According to r2SCAN on HSE06 geometries, the point defect Mo_{Si} in 3C-SiC in F-43m (3C polytype, charge +1, spin 1/2, about D2d symmetry, nucleus: Si with 4 C at 1.88 to 1.89 Å, 5.34 Å from the atom with the most spin, mean of 8 alike) has a net spin on the atom (in its Voronoi cell) of 0.000 electrons.

According to r2SCAN on HSE06 geometries, N on O's site next to W on Hf's site in HfZrO4 in Pc (polar orthorhombic phase, Hf and Zr in alternate (001) planes, charge 0, spin 1/2, on the O site with 2 Hf and 1 Zr at a mean 2.11 Å, about C1 symmetry, nucleus: Zr with 7 O at 2.04 to 2.28 Å, 3.4 Å from the atom with the most spin) has a net spin on the atom (in its Voronoi cell) of 0.009 electrons.

At the HSE06 level, the point defect Te_{O} in monoclinic HfO2 (charge -1, spin 1/2, on the O site with 3 Hf at a mean 2.08 Å, about C1 symmetry, nucleus: Hf with 6 O at 2.10 to 2.24 Å and 1 Te at 2.58 Å, with the most spin) shows a net spin on the atom (in its Voronoi cell) of 0.363 electrons, a net s spin on the atom (in its PAW sphere) of 0.002 electrons, a net p spin on the atom (in its PAW sphere) of 0.003 electrons and a net d spin on the atom (in its PAW sphere) of 0.327 electrons.

According to DD-PBE0 on HSE06 geometries, a S_{Si}-N_{i} pair in diamond cubic Si (charge 0, spin 1/2, about Cs symmetry, nucleus: Si with 4 Si at 2.36 to 2.37 Å, 3.8 Å from the atom with the most spin, mean of 2 alike) (remark: the cell is far too small for this state) has a net spin on the atom (in its Voronoi cell) of 0.015 electrons.